Simulation summary

Compound & Space group & Case & Functional & Result & experiment \\
\hline
SrGeN & P4/nmm & - & HSE06 & calculated band gap 0.0 eV & - \\
La$_{2}$SnSe$_{5}$ & Pbam & - & r2SCAN+rVV10 & ρ$_{calc}$ 6.44 g/cm³; E$_{compound}$ − E$_{competing}$ phases -14 meV atom⁻¹; cohesion energy 4.85 eV atom⁻¹; Fermi-level density of states 0.05 per eV per atom & La2SnSe5 (tetragonal): density = 6.23 g/cm³ \\
Ho$_{2}$GaSi & P2$_{1}$/m & - & r2SCAN & average volume per atom 22 Å³ per atom & - \\
Sr$_{6}$Cu$_{3}$N$_{5}$ & P4$_{2}$mc & - & r2SCAN & formation energy per atom -0.6 eV atom⁻¹ & - \\
TaVNi & Amm2 & (013) slab, spin-unpolarized & r2SCAN & surface energy 2.9 J/m^2 & - \\
D019 Mg$_{3}$Al & - & - & r2SCAN & formation energy per atom 0.0 eV atom⁻¹ & - \\
delafossite AgScO2 & R-3m & - & the RPA on a second structure type (on r2SCAN's orbitals) & RPA relative energy of the chalcopyrite phase 262 meV atom⁻¹; absolute RPA energy difference relative to the chalcopyrite structure 262 meV atom⁻¹ & - \\
CaCrO(PO$_{4}$) & C2/c & - & r2SCAN+U & formation energy per atom -2.8 eV atom⁻¹ & - \\
CaTi$_{2}$SnO$_{6}$ & Pmc2$_{1}$ & (100) slab & r2SCAN & surface energy 0.5 J/m^2 & - \\
Ca$_{5}$P$_{8}$ & C2/m & - & AFQMC on cohesion (against r2SCAN) & AFQMC correction to the cohesive energy -0.06 eV atom⁻¹ & - \\
Y$_{5}$Au$_{2}$ & C2/c & - & r2SCAN & net magnetic moment μ 0.0 μB per atom & - \\
Na$_{2}$AuBi$_{2}$ & C2/m & - & HSEsol & formation energy per atom -0.3 eV atom⁻¹ & - \\